First-principles data

Formula & Symmetry & Method & Remark & Result \\
\hline
Fm-3m Pt(111) on R-3m MgB9N(0001) & - & r2SCAN+rVV10 with HSE06 band edges & this method failed a lab check: a barrier's change between two metals on one substrate & n-SBH 1.26 eV; p-SBH 1.09 eV \\
Im-3m Fe (110)/Fm-3m CoSi2 (111) interface & - & r2SCAN+rVV10 & - & W_sep 3.91 J m-2; shortest nearest-neighbor distance across the interface 2.22 Å; contact potential difference V_CPD -0.465 eV \\
a-Mg0.7Hf0.3O1.3/GaN insulator-semiconductor interface & - & r2SCAN meta-GGA & a learned potential made the glass & insulator density 5.46 g/cm^3; insulator ε_∞ 3.30 \\
Fm-3m Al (100)/P4/nmm BiOI (001) interface, fit 2 & - & r2SCAN+rVV10 & - & shortest nearest-neighbor distance across the interface 3.50 Å; interfacial dipole -0.195 eV \\
HfOs gate on a-SiO2 & - & r2SCAN with HSE06 band edges & a learned potential made the glass; doubtful & p-SBH 5.38 eV \\
Ti2Ni3Si & P63/mmc, #194 & r2SCAN meta-GGA & - & maximum on-site magnetic moment 0.57 μ_B; saturation magnetization 0.26 T; magnitude of the spin polarization at the Fermi level 42 %; FM stabilisation energy against the most favourable competing order 5 meV per magnetic atom \\
(301) Nd2ScSi2 surface & P4/mbm, #127 & r2SCAN meta-GGA & - & γ_surf 1.32 J m-2 \\
ZrNCl/WSi2N4 heterobilayer & - & r2SCAN+rVV10 with HSE06 band edges & this method failed a lab check: barrier for holes & valence-band edge of WSi2N4 above that of ZrNCl 1.77 eV \\
interface of Mg0.1875Zn0.8125O with Mg0.0625Zn0.9375O, coherently strained to (10−10)-oriented GaN & - & HSE06+SOC & - & conduction-band edge of Mg0.0625Zn0.9375O above that of Mg0.1875Zn0.8125O -0.150 eV; calculated band gap E_g of Mg0.1875Zn0.8125O 2.85 eV; calculated band gap E_g of Mg0.0625Zn0.9375O 2.61 eV \\
ordered MgTe0.75Se0.25 & P-4m2, #115 & HSE06 with spin-orbit coupling where it matters, over all directions & - & conduction-band effective mass 0.23 mₑ \\
Ir on GaP (110) & - & r2SCAN meta-GGA & - & γ_int 0.625 J m-2 \\
Fm-3m Au(110) on R-3m Ge4As2Te7(0001) & - & r2SCAN+rVV10 & this method failed a lab check: work of separation & W_sep 1.06 J m-2 \\
Fm-3m TiN (100)/I41/amd Mg2NF (001) interface & - & r2SCAN+rVV10 with HSE06 band edges & this method failed a lab check: a barrier's change between two metals on one substrate & n-SBH 0.270 eV; p-SBH 3.40 eV \\
Im-3m W(110) on I222 Ag2BaSnS4(010) & - & r2SCAN+rVV10 & this method failed a lab check: work of separation & W_sep 2.31 J m-2 \\
Im-3m Nb (110)/Fm-3m LaP (100) interface & - & r2SCAN+rVV10 & - & shortest nearest-neighbor distance across the interface 2.51 Å; interfacial dipole 1.32 eV \\
C2/m SrBi2O4 (100) grown on Fd-3m Si (110) & - & r2SCAN+rVV10 with HSE06 band edges & - & valence-band edge of SrBi2O4 above that of Si -1.63 eV; conduction-band edge of SrBi2O4 above that of Si 0.787 eV \\
P63/mcm Ta5N6 (10-10)/I41/a CaWO4 (001) interface & - & r2SCAN+rVV10 & - & shortest nearest-neighbor distance across the interface 1.97 Å; interfacial dipole 0.147 eV \\
CrRu on amorphous Al2O3 & - & r2SCAN meta-GGA & a learned potential made the glass & workfunction of the detached gate metal 4.19 eV; unrelaxed work of separation 2.08 J m-2 \\
WGe2 on CdS (10-10) & - & r2SCAN meta-GGA & - & γ_int 1.39 J m-2 \\
CaHg3 & P63/mmc, #194 & r2SCAN meta-GGA & - & volume per atom 24.6 A^3/atom \\
Mo0.75W0.25Te2/MoS2 heterobilayer & - & r2SCAN+rVV10 with HSE06 band edges & - & conduction-band edge of Mo0.75W0.25Te2 above that of MoS2 0.436 eV \\
CaSnO3/Ca0.5Pb0.5SnO3 on BaTiO3(001) & - & a dielectric-dependent hybrid+SOC & this method failed a lab check: barrier for electrons & conduction-band edge of Ca0.5Pb0.5SnO3 above that of CaSnO3 0.0755 eV \\
Ama2 Sr2GeSe4 (010) grown on F-43m CdS (110) & - & r2SCAN+rVV10 with HSE06 band edges & - & valence-band edge of Sr2GeSe4 above that of CdS 0.723 eV; conduction-band edge of Sr2GeSe4 above that of CdS 1.25 eV \\
a-Si0.8Hf0.2O2/4H-SiC insulator-semiconductor interface & - & r2SCAN with hybrid band edges & a learned potential made the glass & valence band offset (barrier for holes from 4H-SiC into Si0.8Hf0.2O2) 3.42 eV \\